Computed values

1. HfZr2S4Se2 in P-3m1: PET-OMat-S+D3(BJ) (machine-learned potential) enthalpy of formation -1.57 eV per atom
2. Se4O9 in R-3, ε_biax = -1% in the (0001) plane: MACE-MPA-0+D3(BJ) (machine-learned potential) strain energy per atom 0.899 meV per atom, average in-plane stress (tensile positive) -1.123 GPa
3. Rb2SCl6 in Fm-3m, -0.5% uniaxial strain along [111]: PBEsol+D3(BJ) lowest Γ-point phonon frequency excluding acoustic modes (imaginary reported as negative) 61.92 cm-1, average ε∞ 4.106, directionally averaged long-wavelength refractive index 2.026, linear birefringence (e-ray index minus o-ray index) 0.007
4. BaTiF6 in Cmme, on the lattice of BaZrF6: PBEsol (remark: without LO-TO splitting) maximum zone-center phonon frequency (no LO-TO splitting) 531 cm-1
5. Hf3MoSi2 in P2/m: r2SCAN a 4.405 Å, unit-cell parameter b 3.653 Å, c-axis lattice parameter 6.853 Å, D_calc 10.93 g/cm3, mean distance to the closest neighbouring atom 2.789 Å, mean Mo–neighbor distance (12 nearest neighbors) 2.911 Å
6. LiS8 in C2: r2SCAN computed band gap 0.00 eV
7. ScGe in P2_1/m: PBEsol volume 18.6 Å³/atom
8. ordered K0.5Rb1.5PtH2 in P-4m2: r2SCAN static k value 6.6